DFT results

According to HSE06 on r²SCAN geometries, an O atom (bonded to 3 Ga at 1.81 to 1.90 Å) in non-crystalline In-Ga oxide of metal composition In:Ga = 1:5 (defect-free quenched configuration #5) (remark: such values missed their lab check; a learned potential made the glass) has a ¹⁷O C_Q of 6.07 MHz. At the HSE06-D3(BJ)//r²SCAN+rVV10 level, the etch step *InCl2 + Cl2(g) → *InCl2-Cl + Cl (on 1 As and 1 In), where Cl is shared with In (Cl2 splitting its Cl-Cl bond; once the site has reacted with 2 Cl2) on clean (110) surface of In0.5Ga0.5As (surface area of 1.46 nm² per cell) (remark: not checked against measurements; a barrierless path may exist; a lower path may exist; a surface atom is also pulled from its site; the alloy is an ordered stand-in; the reacting atom has left the lattice; the saddle may be that of another motion) shows a reverse reaction barrier with an intermediate as the initial state of 1.39 eV.